Calculated properties

* Zr$_{4}$Ag in I4/m, (110)-oriented surface, 5.0 Å thick layer: DFT-PBEsol density of states within about 0.2 eV of the Fermi level 1.542 states/eV per atom
* Zr3Ti2S10 in C2/m: MS1 (remark: doubtful) mean electron mass 0.93 m_e
* rock-salt GaTe: DFT-HSE06 density of states within about 0.4 eV of the Fermi level 0.346 states/eV per atom
* CaAuAl$_{2}$ in Cmcm, indium replacing aluminum ($\mathrm{In_{Al}}$), 1 of 16 replaced: DFT-r2SCAN substitution energy 0.06 eV